Computed values

1. antipolar Pbca phase of Hf$_{0.5}$Zr$_{0.5}$O$_2$ with Y substituted on 12.5% of the cation sites and 3.12% of the O sites vacant for charge compensation, clamped to the polar phase's (001) plane at -2% biaxial strain, in its own lowest orientation, one quasi-random Hf14Zr14Y4O62 cell: r2SCAN+rVV10 (remark: not checked against measurements) min(a$_{pc}$, b$_{pc}$, c$_{pc}$) 4.977 Å, intermediate pseudocubic lattice constant 5.150 Å, maximum pseudocubic lattice parameter 5.287 Å
2. HfO$_2$, tetragonal, S.G. P42/nmc, cation sites 3.12% Y and 3.12% V, stress-free, one quasi-random Hf30YVO64 cell: DFT (r2SCAN) (remark: not checked against measurements; the tetragonal cell is distorted, and is tetragonal only on average) min(a$_{pc}$, b$_{pc}$, c$_{pc}$) 5.070 Å, intermediate pseudocubic lattice constant 5.082 Å, maximum pseudocubic lattice parameter 5.222 Å
3. La,W co-doped antipolar orthorhombic Pbca Hf$_{0.5}$Zr$_{0.5}$O$_2$ with 12.5% La and 6.25% W on the cation sites, stress-free, one quasi-random Hf13Zr13La4W2O64 cell: DFT (r2SCAN) (remark: not checked against measurements) min(a$_{pc}$, b$_{pc}$, c$_{pc}$) 5.115 Å, intermediate pseudocubic lattice constant 5.156 Å, maximum pseudocubic lattice parameter 5.312 Å
4. antipolar Pbca phase of Hf$_{0.5}$Zr$_{0.5}$O$_2$ with Sr substituted on 3.12% of the cation sites and 1.56% of the O sites vacant for charge compensation, clamped to the polar phase's (001) plane at -2% biaxial strain, in its own lowest orientation, one quasi-random Zr16Hf15SrO63 cell: DFT-PBEsol (remark: not checked against measurements) min(a$_{pc}$, b$_{pc}$, c$_{pc}$) 4.939 Å, intermediate pseudocubic lattice constant 5.148 Å, maximum pseudocubic lattice parameter 5.257 Å
5. non-polar orthorhombic (Pbcn) ZrO2 with N on 3.12% of the anion sites and Cl on 3.12% of the anion sites, stress-free, Zr32O60N2Cl2 cell: DFT-PBEsol (remark: not checked against measurements) min(a$_{pc}$, b$_{pc}$, c$_{pc}$) 5.034 Å, intermediate pseudocubic lattice constant 5.218 Å, maximum pseudocubic lattice parameter 5.668 Å
6. aluminum and yttrium co-doped monoclinic HfO$_2$ (P21/c) on 3.12% and 3.12% of cation sites respectively, with 1.56% of O sites vacant for charge compensation, stress-free, one quasi-random Hf30AlYO63 cell: DFT (LDA) (remark: not checked against measurements) min(a$_{pc}$, b$_{pc}$, c$_{pc}$) 5.059 Å, intermediate pseudocubic lattice constant 5.135 Å, maximum pseudocubic lattice parameter 5.206 Å
7. tetragonal (P42/nmc) ZrO2 with Sc on 12.5% of the cation sites and Mo on 6.25% of the cation sites, stress-free, one quasi-random Zr26Sc4Mo2O64 cell: DFT (r2SCAN) (remark: not checked against measurements) min(a$_{pc}$, b$_{pc}$, c$_{pc}$) 5.082 Å, intermediate pseudocubic lattice constant 5.098 Å, maximum pseudocubic lattice parameter 5.212 Å
8. monoclinic (P21/c) HfO2 with La on 12.5% of the cation sites and compensating vacancies on 3.12% of the O sites, with the dopants filling adjacent cation planes in turn, normal to the polar phase's b axis, stress-free, Hf28La4O62 cell: r2SCAN+rVV10 (remark: not checked against measurements) min(a$_{pc}$, b$_{pc}$, c$_{pc}$) 5.176 Å, intermediate pseudocubic lattice constant 5.205 Å, maximum pseudocubic lattice parameter 5.315 Å
9. ZrO$_2$:La,Sc (antipolar Pbca, La = 3.12% of cations, Sc = 3.12% of cations, compensating V_O = 1.56% of O sites), stress-free, one quasi-random Zr30LaScO63 cell: DFT (LDA) (remark: not checked against measurements) min(a$_{pc}$, b$_{pc}$, c$_{pc}$) 4.993 Å, intermediate pseudocubic lattice constant 5.054 Å, maximum pseudocubic lattice parameter 5.217 Å
10. polar orthorhombic (Pca21) Hf0.5Zr0.5O2 with Sc on 12.5% of the cation sites and compensating vacancies on 3.12% of the O sites, clamped to the polar phase's (001) plane at +2% biaxial strain, in its own lowest orientation, one quasi-random Hf14Zr14Sc4O62 cell: DFT (LDA) (remark: not checked against measurements) min(a$_{pc}$, b$_{pc}$, c$_{pc}$) 4.943 Å, intermediate pseudocubic lattice constant 5.106 Å, maximum pseudocubic lattice parameter 5.245 Å
11. monoclinic P21/c Hf$_{0.25}$Zr$_{0.75}$O$_2$ with 6.25% cation-site Ga doping and 1.56% of O sites vacant for charge compensation, stress-free, one quasi-random Zr23Hf7Ga2O63 cell: hybrid DFT (HSE06) (remark: not checked against measurements) min(a$_{pc}$, b$_{pc}$, c$_{pc}$) 5.143 Å, intermediate pseudocubic lattice constant 5.162 Å, maximum pseudocubic lattice parameter 5.324 Å
12. P42/nmc tetragonal ZrO$_2$, Y on 12.5% of cation sites, compensating O vacancies on 3.12% of O sites, clamped to the polar phase's (001) plane at -2% biaxial strain, in its own lowest orientation, one quasi-random Zr28Y4O62 cell: DFT-PBEsol (remark: not checked against measurements) min(a$_{pc}$, b$_{pc}$, c$_{pc}$) 4.988 Å, intermediate pseudocubic lattice constant 5.162 Å, maximum pseudocubic lattice parameter 5.163 Å
13. titanium-doped HfO$_2$, antipolar orthorhombic phase (Pbca), dopant concentration 6.25% of cation sites, clamped to the polar phase's (001) plane at +2% biaxial strain, in its own lowest orientation, one quasi-random Hf30Ti2O64 cell: DFT-PBEsol (remark: not checked against measurements) min(a$_{pc}$, b$_{pc}$, c$_{pc}$) 4.896 Å, intermediate pseudocubic lattice constant 5.098 Å, maximum pseudocubic lattice parameter 5.323 Å
14. polar orthorhombic (Pca21) Hf0.5Zr0.5O2 with uncompensated vacancies on 3.12% of the O sites, clamped to the polar phase's (111) plane at 0% biaxial strain, in its own lowest orientation, one quasi-random Hf16Zr16O62 cell: r2SCAN+rVV10 (remark: not checked against measurements) min(a$_{pc}$, b$_{pc}$, c$_{pc}$) 5.042 Å, intermediate pseudocubic lattice constant 5.045 Å, maximum pseudocubic lattice parameter 5.247 Å
15. monoclinic (P21/c) ZrO$_2$ with Al on 3.12% of cation sites and Cl on 1.56% of anion sites, stress-free, one quasi-random Zr31AlO63Cl cell: DFT-PBEsol (remark: not checked against measurements) min(a$_{pc}$, b$_{pc}$, c$_{pc}$) 5.136 Å, intermediate pseudocubic lattice constant 5.199 Å, maximum pseudocubic lattice parameter 5.322 Å
16. vacancy-compensated N-doped Hf$_{0.5}$Zr$_{0.5}$O$_2$ (monoclinic, P21/c) with 3.12% N on anion sites and 1.56% vacancies on O sites, clamped to the polar phase's (111) plane at +2% biaxial strain, in its own lowest orientation, one quasi-random Hf16Zr16O61N2 cell: r2SCAN+rVV10 (remark: not checked against measurements) min(a$_{pc}$, b$_{pc}$, c$_{pc}$) 4.964 Å, intermediate pseudocubic lattice constant 5.124 Å, maximum pseudocubic lattice parameter 5.322 Å
17. tetragonal (P42/nmc) Hf0.25Zr0.75O2 with Mg on 3.12% of the cation sites and compensating vacancies on 1.56% of the O sites, stress-free, one quasi-random Zr24Hf7MgO63 cell: r2SCAN+rVV10 (remark: not checked against measurements) min(a$_{pc}$, b$_{pc}$, c$_{pc}$) 5.072 Å, intermediate pseudocubic lattice constant 5.072 Å, maximum pseudocubic lattice parameter 5.178 Å
18. monoclinic Hf$_{0.5}$Zr$_{0.5}$O$_2$, space group P21/c, with Sr on 6.25% and Ta on 12.5% of cation sites, stress-free, one quasi-random Hf13Zr13Ta4Sr2O64 cell: DFT-PBEsol (remark: not checked against measurements) min(a$_{pc}$, b$_{pc}$, c$_{pc}$) 5.131 Å, intermediate pseudocubic lattice constant 5.206 Å, maximum pseudocubic lattice parameter 5.286 Å
19. antipolar Pbca phase of HfO$_2$ with Lu substituted on 6.25% of the cation sites and 1.56% of the O sites vacant for charge compensation, clamped to the polar phase's (111) plane at -2% biaxial strain, in its own lowest orientation, one quasi-random Hf30Lu2O63 cell: DFT (r2SCAN) (remark: not checked against measurements) min(a$_{pc}$, b$_{pc}$, c$_{pc}$) 4.981 Å, intermediate pseudocubic lattice constant 5.055 Å, maximum pseudocubic lattice parameter 5.201 Å
20. antipolar Pbca phase of ZrO$_2$ with Ga substituted on 12.5% of the cation sites and 3.12% of the O sites vacant for charge compensation, clamped to the polar phase's (001) plane at 0% biaxial strain, in its own lowest orientation, one quasi-random Zr28Ga4O62 cell: DFT (LDA) (remark: not checked against measurements) min(a$_{pc}$, b$_{pc}$, c$_{pc}$) 4.996 Å, intermediate pseudocubic lattice constant 5.002 Å, maximum pseudocubic lattice parameter 5.191 Å
21. antipolar Pbca phase of ZrO$_2$ with In substituted on 6.25% of the cation sites and 1.56% of the O sites vacant for charge compensation, clamped to the polar phase's (111) plane at 0% biaxial strain, in its own lowest orientation, one quasi-random Zr30In2O63 cell: DFT (LDA) (remark: not checked against measurements) min(a$_{pc}$, b$_{pc}$, c$_{pc}$) 4.999 Å, intermediate pseudocubic lattice constant 5.060 Å, maximum pseudocubic lattice parameter 5.208 Å
22. antipolar orthorhombic (Pbca) Hf0.5Zr0.5O2 with Sr on 6.25% of the cation sites and compensating vacancies on 3.12% of the O sites, clamped to the polar phase's (111) plane at +2% biaxial strain, in its own lowest orientation, one quasi-random Hf15Zr15Sr2O62 cell: DFT (LDA) (remark: not checked against measurements) min(a$_{pc}$, b$_{pc}$, c$_{pc}$) 5.018 Å, intermediate pseudocubic lattice constant 5.107 Å, maximum pseudocubic lattice parameter 5.256 Å
23. Ca,Ta co-doped antipolar orthorhombic Pbca Hf$_{0.5}$Zr$_{0.5}$O$_2$ with 6.25% Ca and 12.5% Ta on the cation sites, stress-free, one quasi-random Hf13Zr13Ta4Ca2O64 cell: DFT (r2SCAN) (remark: not checked against measurements) min(a$_{pc}$, b$_{pc}$, c$_{pc}$) 5.023 Å, intermediate pseudocubic lattice constant 5.083 Å, maximum pseudocubic lattice parameter 5.248 Å
24. antipolar orthorhombic (Pbca) HfO2 with Gd on 12.5% of the cation sites and compensating vacancies on 3.12% of the O sites, clamped to the polar phase's (111) plane at -2% biaxial strain, in its own lowest orientation, one quasi-random Hf28Gd4O62 cell: DFT (r2SCAN) (remark: not checked against measurements) min(a$_{pc}$, b$_{pc}$, c$_{pc}$) 5.060 Å, intermediate pseudocubic lattice constant 5.106 Å, maximum pseudocubic lattice parameter 5.205 Å
25. Ca,Mo co-doped antipolar orthorhombic Pbca HfO$_2$ with 3.12% Ca and 3.12% Mo on the cation sites, stress-free, one quasi-random Hf30CaMoO64 cell: DFT (LDA) (remark: not checked against measurements) min(a$_{pc}$, b$_{pc}$, c$_{pc}$) 4.952 Å, intermediate pseudocubic lattice constant 5.006 Å, maximum pseudocubic lattice parameter 5.177 Å
26. HfO$_2$, tetragonal, S.G. P42/nmc, cation sites 6.25% Sr and 6.25% Mo, stress-free, one quasi-random Hf28Sr2Mo2O64 cell: DFT (r2SCAN) (remark: not checked against measurements; the tetragonal cell is distorted, and is tetragonal only on average) min(a$_{pc}$, b$_{pc}$, c$_{pc}$) 5.104 Å, intermediate pseudocubic lattice constant 5.136 Å, maximum pseudocubic lattice parameter 5.195 Å
27. non-polar orthorhombic (Pbcn) Hf0.75Zr0.25O2 with Ti on 6.25% of the cation sites, stress-free, one quasi-random Hf23Zr7Ti2O64 cell: DFT (r2SCAN) (remark: not checked against measurements) min(a$_{pc}$, b$_{pc}$, c$_{pc}$) 4.903 Å, intermediate pseudocubic lattice constant 5.202 Å, maximum pseudocubic lattice parameter 5.719 Å
28. tetragonal (P42/nmc) HfO2 with Y on 12.5% of the cation sites and Mo on 6.25% of the cation sites, stress-free, one quasi-random Hf26Y4Mo2O64 cell: DFT (r2SCAN) (remark: not checked against measurements; the tetragonal cell is distorted, and is tetragonal only on average) min(a$_{pc}$, b$_{pc}$, c$_{pc}$) 5.093 Å, intermediate pseudocubic lattice constant 5.118 Å, maximum pseudocubic lattice parameter 5.213 Å
29. silicon-doped Hf$_{0.75}$Zr$_{0.25}$O$_2$, monoclinic P21/c polymorph, 6.25% cation-site doping, stress-free, one quasi-random Hf23Zr7Si2O64 cell: DFT-PBEsol (remark: not checked against measurements) min(a$_{pc}$, b$_{pc}$, c$_{pc}$) 5.108 Å, intermediate pseudocubic lattice constant 5.112 Å, maximum pseudocubic lattice parameter 5.323 Å
30. Sn-substituted Pca2₁ Hf$_{0.5}$Zr$_{0.5}$O$_2$, 6.25% of cation sites, clamped to the polar phase's (111) plane at -2% biaxial strain, in its own lowest orientation, one quasi-random Hf15Zr15Sn2O64 cell: r2SCAN+rVV10 (remark: not checked against measurements) min(a$_{pc}$, b$_{pc}$, c$_{pc}$) 5.008 Å, intermediate pseudocubic lattice constant 5.022 Å, maximum pseudocubic lattice parameter 5.206 Å
31. tetragonal (P42/nmc) ZrO2 with K on 6.25% of the cation sites and compensating vacancies on 4.69% of the O sites, stress-free, one quasi-random Zr30K2O61 cell: r2SCAN+rVV10 (remark: not checked against measurements; the tetragonal cell is distorted, and is tetragonal only on average; nearer to cubic than to tetragonal) min(a$_{pc}$, b$_{pc}$, c$_{pc}$) 5.133 Å, intermediate pseudocubic lattice constant 5.133 Å, maximum pseudocubic lattice parameter 5.160 Å
32. antipolar orthorhombic (Pbca) Hf0.5Zr0.5O2 with Er on 6.25% of the cation sites and compensating vacancies on 1.56% of the O sites, clamped to the polar phase's (001) plane at +2% biaxial strain, in its own lowest orientation, one quasi-random Hf15Zr15Er2O63 cell: r2SCAN+rVV10 (remark: not checked against measurements) min(a$_{pc}$, b$_{pc}$, c$_{pc}$) 4.953 Å, intermediate pseudocubic lattice constant 5.156 Å, maximum pseudocubic lattice parameter 5.366 Å